With PBE, we obtain for ZrTi3Si4 [Pm] a mean density of states in a window of roughly ±0.2 eV centred on E_F of 0.313 states/eV per atom.

Calculations on VTiO4 [Cmmm] with PBE yield a mean density of states in a window of roughly ±0.2 eV centred on E_F of 0.460 states/eV per atom, a spin polarization near E_F of 99.82 % and a highest spin moment of any atom of 1.062 Bohr magnetons.

With PBE, we obtain for Ge3Si5 [P3m1] (-1% biaxial strain in the (0001) plane) an ε_zz (z normal to the (0001) plane) of 0.308 %.

Calculations on SnSi3O8 [Immm] with BLYP yield a hole effective mass (harmonic mean over directions) of 1.477 m0.